First-principles data

ZrO$_{2}$ (Pca2₁) doped with Ce at 12.5% of the cation sublattice, lattice-matched to the polar phase's (001) plane under 0% biaxial strain, own minimum-energy orientation, cation disorder from a single Zr$_{28}$Ce$_{4}$O$_{64}$ SQS by HSE06 on r²SCAN+rVV10 geometries (remark: not checked against measurements) -> energy difference from the polar Pca2_1 film, E − E$_{film}$(Pca2_1) 0.0 meV per formula unit
monoclinic (P21/c) ZrO2, clamped to the polar phase's (011) plane at +3% biaxial strain, in its own lowest orientation by DFT (PBEsol) (remark: not checked against measurements) -> energy difference from the polar Pca2_1 film, E − E$_{film}$(Pca2_1) -26.7 meV per formula unit
monoclinic (P21/c) HfO2 with Sr on 6.25% of the cation sites and compensating vacancies on 3.12% of the O sites, clamped to the polar phase's (111) plane at +2% biaxial strain, in its own lowest orientation, one quasi-random Hf30Sr2O62 cell by DFT (r2SCAN) (remark: not checked against measurements; the polar phase is strongly distorted) -> energy difference from the polar Pca2_1 film, E − E$_{film}$(Pca2_1) 15.6 meV per formula unit
polar orthorhombic (Pca21) ZrO$_{2}$ with Sr on 6.25% of the cation sites and compensating vacancies on 3.12% of the O sites, lattice-matched to the polar phase's (001) plane under -2% biaxial strain, own minimum-energy orientation, cation disorder from a single Zr$_{30}$Sr$_{2}$O$_{62}$ SQS by HSE06 on r²SCAN+rVV10 geometries (remark: not checked against measurements) -> energy difference from the polar Pca2_1 film, E − E$_{film}$(Pca2_1) -21.8 meV per formula unit
vacancy-compensated Mg-doped ZrO$_{2}$ in the antipolar Pbca structure, 6.25% Mg on cation sites, 3.12% V_O on O sites, lattice-matched to the polar phase's (111) plane under 0% biaxial strain, own minimum-energy orientation, cation disorder from a single Zr$_{30}$Mg$_{2}$O$_{62}$ SQS by DFT (r2SCAN) (remark: not checked against measurements) -> energy difference from the polar Pca2_1 film, E − E$_{film}$(Pca2_1) -2.5 meV per formula unit
polar orthorhombic (Pca21) HfO2 with Ba on 6.25% of the cation sites and compensating vacancies on 3.12% of the O sites, clamped to the polar phase's (001) plane at 0% biaxial strain, in its own lowest orientation, one quasi-random Hf30Ba2O62 cell by DFT (PBEsol) (remark: not checked against measurements) -> energy difference from the polar Pca2_1 film, E − E$_{film}$(Pca2_1) 0.0 meV per formula unit
monoclinic P21/c ZrO$_{2}$ with 6.25% cation-site Lu doping and 1.56% of O sites vacant for charge compensation, lattice-matched to the polar phase's (001) plane under 0% biaxial strain, own minimum-energy orientation, cation disorder from a single Zr$_{30}$Lu$_{2}$O$_{63}$ SQS by DFT (PBEsol) (remark: not checked against measurements) -> energy difference from the polar Pca2_1 film, E − E$_{film}$(Pca2_1) -41.2 meV per formula unit
tetragonal (P42/nmc) HfO2 with Ti on 12.5% of the cation sites, clamped to the polar phase's (111) plane at -2% biaxial strain, in its own lowest orientation, one quasi-random Hf28Ti4O64 cell by DFT (PBEsol) (remark: the same calculation in r2SCAN+rVV10 missed its lab check; the tetragonal cell is distorted, and is tetragonal only on average) -> energy difference from the polar Pca2_1 film, E − E$_{film}$(Pca2_1) 8.2 meV per formula unit
t-Hf$_{0.5}$Zr$_{0.5}$O$_{2}$ (P42/nmc), lattice-matched to the polar phase's (011) plane under +1% biaxial strain, own minimum-energy orientation, cation disorder from a single Hf$_{16}$Zr$_{16}$O$_{64}$ SQS by DFT (LDA) (remark: the same calculation in r2SCAN+rVV10 missed its lab check) -> energy difference from the polar Pca2_1 film, E − E$_{film}$(Pca2_1) 57.8 meV per formula unit
monoclinic (P21/c) HfO2 with Gd on 6.25% of the cation sites and compensating vacancies on 1.56% of the O sites, clamped to the polar phase's (111) plane at +1% biaxial strain, in its own lowest orientation, one quasi-random Hf30Gd2O63 cell by DFT (r2SCAN) (remark: not checked against measurements; the monoclinic phase is strongly distorted) -> energy difference from the polar Pca2_1 film, E − E$_{film}$(Pca2_1) 30.3 meV per formula unit
tetragonal P42/nmc Hf$_{0.5}$Zr$_{0.5}$O$_{2}$ with Ca substituting 6.25% of the cation sites and charge-compensating vacancies on 3.12% of the O sites, lattice-matched to the polar phase's (001) plane under +2% biaxial strain, own minimum-energy orientation, cation disorder from a single Hf$_{15}$Zr$_{15}$Ca$_{2}$O$_{62}$ SQS by HSE06 on r²SCAN+rVV10 geometries (remark: the same calculation in r2SCAN+rVV10 missed its lab check; the tetragonal cell is distorted, and is tetragonal only on average) -> energy difference from the polar Pca2_1 film, E − E$_{film}$(Pca2_1) -2.2 meV per formula unit
polar orthorhombic (Pca21) HfO$_{2}$ with Y on 6.25% of the cation sites and compensating vacancies on 1.56% of the O sites, lattice-matched to the polar phase's (001) plane under 0% biaxial strain, own minimum-energy orientation, cation disorder from a single Hf$_{30}$Y$_{2}$O$_{63}$ SQS by DFT (LDA) (remark: not checked against measurements) -> energy difference from the polar Pca2_1 film, E − E$_{film}$(Pca2_1) 0.0 meV per formula unit
antipolar orthorhombic (Pbca) ZrO2 with La on 6.25% of the cation sites and Nb on 6.25% of the cation sites, clamped to the polar phase's (001) plane at +2% biaxial strain, in its own lowest orientation, one quasi-random Zr28La2Nb2O64 cell by DFT (PBEsol) (remark: not checked against measurements) -> energy difference from the polar Pca2_1 film, E − E$_{film}$(Pca2_1) -10.3 meV per formula unit
vacancy-compensated Ba-doped Hf$_{0.5}$Zr$_{0.5}$O$_{2}$ in the antipolar Pbca structure, 6.25% Ba on cation sites, 3.12% V_O on O sites, lattice-matched to the polar phase's (111) plane under 0% biaxial strain, own minimum-energy orientation, cation disorder from a single Hf$_{15}$Zr$_{15}$Ba$_{2}$O$_{62}$ SQS by HSE06 on r²SCAN+rVV10 geometries (remark: not checked against measurements) -> energy difference from the polar Pca2_1 film, E − E$_{film}$(Pca2_1) -21.1 meV per formula unit
nitrogen-substituted Hf$_{0.5}$Zr$_{0.5}$O$_{2}$ in the antipolar orthorhombic Pbca structure (3.12% of anion sites substituted, compensating vacancies on 1.56% of oxygen sites), lattice-matched to the polar phase's (111) plane under +2% biaxial strain, own minimum-energy orientation, cation disorder from a single Hf$_{16}$Zr$_{16}$O$_{61}$N$_{2}$ SQS by HSE06 on r²SCAN+rVV10 geometries (remark: not checked against measurements) -> energy difference from the polar Pca2_1 film, E − E$_{film}$(Pca2_1) 2.0 meV per formula unit
polar orthorhombic (Pca21) HfO$_{2}$ with Sc on 6.25% of the cation sites and compensating vacancies on 1.56% of the O sites, lattice-matched to the polar phase's (111) plane under -3% biaxial strain, own minimum-energy orientation, cation disorder from a single Hf$_{30}$Sc$_{2}$O$_{63}$ SQS by DFT (r2SCAN) (remark: not checked against measurements) -> energy difference from the polar Pca2_1 film, E − E$_{film}$(Pca2_1) -1.8 meV per formula unit
polar orthorhombic (Pca21) ZrO$_{2}$ with Ba on 6.25% of the cation sites and compensating vacancies on 3.12% of the O sites, lattice-matched to the polar phase's (111) plane under 0% biaxial strain, own minimum-energy orientation, cation disorder from a single Zr$_{30}$Ba$_{2}$O$_{62}$ SQS by DFT (r2SCAN) (remark: not checked against measurements) -> energy difference from the polar Pca2_1 film, E − E$_{film}$(Pca2_1) 0.0 meV per formula unit
antipolar orthorhombic (Pbca) Hf0.5Zr0.5O2 with Be on 3.12% of the cation sites and compensating vacancies on 1.56% of the O sites, clamped to the polar phase's (001) plane at +2% biaxial strain, in its own lowest orientation, one quasi-random Zr16Hf15BeO63 cell by DFT (LDA) (remark: not checked against measurements) -> energy difference from the polar Pca2_1 film, E − E$_{film}$(Pca2_1) -23.5 meV per formula unit
tetragonal (P42/nmc) HfO2 with Y on 6.25% of the cation sites and Nb on 6.25% of the cation sites, clamped to the polar phase's (001) plane at 0% biaxial strain, in its own lowest orientation, one quasi-random Hf28Y2Nb2O64 cell by DFT (PBEsol) (remark: the same calculation in r2SCAN+rVV10 missed its lab check) -> energy difference from the polar Pca2_1 film, E − E$_{film}$(Pca2_1) 52.2 meV per formula unit
monoclinic Hf$_{0.5}$Zr$_{0.5}$O$_{2}$, space group P21/c, with Ce substituted on 12.5% of the cation sublattice, lattice-matched to the polar phase's (001) plane under -2% biaxial strain, own minimum-energy orientation, cation disorder from a single Hf$_{14}$Zr$_{14}$Ce$_{4}$O$_{64}$ SQS by DFT (r2SCAN) (remark: not checked against measurements; the monoclinic phase is strongly distorted) -> energy difference from the polar Pca2_1 film, E − E$_{film}$(Pca2_1) -18.4 meV per formula unit
polar orthorhombic (Pca21) Hf$_{0.5}$Zr$_{0.5}$O$_{2}$ with Mg on 3.12% of the cation sites and compensating vacancies on 1.56% of the O sites, lattice-matched to the polar phase's (001) plane under +3% biaxial strain, own minimum-energy orientation, cation disorder from a single Zr$_{16}$Hf$_{15}$MgO$_{63}$ SQS by r²SCAN+rVV10 (remark: not checked against measurements) -> energy difference from the polar Pca2_1 film, E − E$_{film}$(Pca2_1) -24.5 meV per formula unit
monoclinic P21/c HfO$_{2}$ with 3.12% cation-site Sr doping and 1.56% of O sites vacant for charge compensation, lattice-matched to the polar phase's (001) plane under +2% biaxial strain, own minimum-energy orientation, cation disorder from a single Hf$_{31}$SrO$_{63}$ SQS by r²SCAN+rVV10 (remark: not checked against measurements) -> energy difference from the polar Pca2_1 film, E − E$_{film}$(Pca2_1) -60.8 meV per formula unit
tetragonal P42/nmc ZrO$_{2}$ with Zn substituting 3.12% of the cation sites and charge-compensating vacancies on 1.56% of the O sites, lattice-matched to the polar phase's (111) plane under -2% biaxial strain, own minimum-energy orientation, cation disorder from a single Zr$_{31}$ZnO$_{63}$ SQS by DFT (PBEsol) (remark: the same calculation in r2SCAN+rVV10 missed its lab check) -> energy difference from the polar Pca2_1 film, E − E$_{film}$(Pca2_1) -4.8 meV per formula unit
monoclinic P21/c HfO$_{2}$ with 6.25% cation-site Nd doping and 1.56% of O sites vacant for charge compensation, lattice-matched to the polar phase's (001) plane under -2% biaxial strain, own minimum-energy orientation, cation disorder from a single Hf$_{30}$Nd$_{2}$O$_{63}$ SQS by DFT (LDA) (remark: not checked against measurements) -> energy difference from the polar Pca2_1 film, E − E$_{film}$(Pca2_1) -14.5 meV per formula unit
monoclinic P21/c Hf$_{0.5}$Zr$_{0.5}$O$_{2}$ with 3.12% cation-site Sr doping and 1.56% of O sites vacant for charge compensation, lattice-matched to the polar phase's (111) plane under +1% biaxial strain, own minimum-energy orientation, cation disorder from a single Zr$_{16}$Hf$_{15}$SrO$_{63}$ SQS by HSE06 on r²SCAN+rVV10 geometries (remark: not checked against measurements) -> energy difference from the polar Pca2_1 film, E − E$_{film}$(Pca2_1) 36.2 meV per formula unit
monoclinic P21/c ZrO$_{2}$ with 12.5% cation-site La doping and 3.12% of O sites vacant for charge compensation, lattice-matched to the polar phase's (001) plane under 0% biaxial strain, own minimum-energy orientation, cation disorder from a single Zr$_{28}$La$_{4}$O$_{62}$ SQS by r²SCAN+rVV10 (remark: not checked against measurements; the polar phase is strongly distorted) -> energy difference from the polar Pca2_1 film, E − E$_{film}$(Pca2_1) 11.8 meV per formula unit
monoclinic P21/c ZrO$_{2}$ with 6.25% cation-site Nd doping and 1.56% of O sites vacant for charge compensation, lattice-matched to the polar phase's (111) plane under +2% biaxial strain, own minimum-energy orientation, cation disorder from a single Zr$_{30}$Nd$_{2}$O$_{63}$ SQS by r²SCAN+rVV10 (remark: not checked against measurements) -> energy difference from the polar Pca2_1 film, E − E$_{film}$(Pca2_1) -2.6 meV per formula unit
undoped tetragonal Hf$_{0.5}$Zr$_{0.5}$O$_{2}$ (P42/nmc) with charge-uncompensated vacancies on 3.12% of O sites, lattice-matched to the polar phase's (111) plane under 0% biaxial strain, own minimum-energy orientation, cation disorder from a single Hf$_{16}$Zr$_{16}$O$_{62}$ SQS by DFT (LDA) (remark: the same calculation in r2SCAN+rVV10 missed its lab check) -> energy difference from the polar Pca2_1 film, E − E$_{film}$(Pca2_1) 32.2 meV per formula unit
polar orthorhombic (Pca21) ZrO$_{2}$ with La on 6.25% of the cation sites and compensating vacancies on 1.56% of the O sites, lattice-matched to the polar phase's (111) plane under +1% biaxial strain, own minimum-energy orientation, cation disorder from a single Zr$_{30}$La$_{2}$O$_{63}$ SQS by r²SCAN+rVV10 (remark: not checked against measurements) -> energy difference from the polar Pca2_1 film, E − E$_{film}$(Pca2_1) 0.0 meV per formula unit
tetragonal (P42/nmc) HfO2 with Al on 12.5% of the cation sites and compensating vacancies on 3.12% of the O sites, clamped to the polar phase's (111) plane at 0% biaxial strain, in its own lowest orientation, one quasi-random Hf28Al4O62 cell by DFT (PBEsol) (remark: the same calculation in r2SCAN+rVV10 missed its lab check; a more distorted form of the stress-free polar phase is lower; the tetragonal cell is distorted, and is tetragonal only on average) -> energy difference from the polar Pca2_1 film, E − E$_{film}$(Pca2_1) -49.0 meV per formula unit
vacancy-compensated Er-doped ZrO$_{2}$ in the antipolar Pbca structure, 6.25% Er on cation sites, 1.56% V_O on O sites, lattice-matched to the polar phase's (001) plane under 0% biaxial strain, own minimum-energy orientation, cation disorder from a single Zr$_{30}$Er$_{2}$O$_{63}$ SQS by HSE06 on r²SCAN+rVV10 geometries (remark: not checked against measurements) -> energy difference from the polar Pca2_1 film, E − E$_{film}$(Pca2_1) -1.2 meV per formula unit
tetragonal (P42/nmc) HfO2 with Sn on 6.25% of the cation sites, clamped to the polar phase's (001) plane at 0% biaxial strain, in its own lowest orientation, one quasi-random Hf30Sn2O64 cell by r²SCAN+rVV10 (remark: this method missed its lab check; the tetragonal cell is distorted, and is tetragonal only on average) -> energy difference from the polar Pca2_1 film, E − E$_{film}$(Pca2_1) 72.0 meV per formula unit